CsRb3Au6S5 [P31m]; r2SCAN+rVV10 shifted to the HSE06 gap; refractive index at 589 nm (across c) 2.41; refractive index at 589 nm (along c) 2.24
Ba3MnTa2O9 [P-3m1]; r2SCAN+U shifted to the HSE06 gap; refractive index at 589 nm (across c) 2.12; refractive index at 589 nm (along c) 2.10
AlF<sub>6</sub>NiPd [No. 15]; r2SCAN+U shifted to the HSE06 gap; refractive index at 589 nm (at 28° from c) 1.50; refractive index at 589 nm (along b) 1.51; refractive index at 589 nm (at 23° from a) 1.52
C<sub>12</sub>H<sub>6</sub>N<sub>4</sub> [No. 15]; r2SCAN+rVV10 shifted to the HSE06 gap; refractive index at 589 nm (at 25° from c) 1.59; refractive index at 589 nm (at 35° from a) 1.86; refractive index at 589 nm (along b) 1.91